| Compound | Symmetry | Case | Method | Outer atoms move out from slab middle (O) [Å] |
|---|---|---|---|---|
| WSb2O6 | P-1 | (100) surface, ending in O over Sb | DFT-r2SCAN | 0.24 |